DFT results

Calculations on cleavage through a sheet of V on Ru sites in the (0001) plane of Ru (P63/mmc) (3.95 V per nm² or 1 per 4 primitive cells of the plane, neutral cell, cut between atomic planes 2.13 Å apart) with PBEsol on rescaled r2SCAN geometries (remark: not checked against measurements; may be of another magnetic state) yield a relaxed work of separation (both faces together) of 6.15 J/m². Calculations on a bilayer of H-MoSeTe (Se-Mo-Te from the bottom) in AbA BaB stacking (stacking listed bottom to top, anions in uppercase) with rev-vdW-DF2 (remark: not checked against measurements) yield a valence band maximum relative to the vacuum above of -4.441 eV and a conduction band minimum relative to the vacuum above of -3.665 eV.